{"compound": "aqueous Cl2 oxidation of Si–H in Si(OSiH3)3-H, a native-oxide-on-silicon cluster model", "system": "3 extra explicit waters, c(etchant) = 1 mol/L, oxidation in one step", "method": "r²SCAN-D4/SMD//B3LYP-D4", "remark": "this method missed its lab check", "Δ‡G at 25 °C (greatest increase from the reactants or any preceding local minimum) [kJ/mol]": 68.5, "log10 k (Eyring, per bond, k in s⁻¹, 25 °C, 1 M etchant)": 0.8}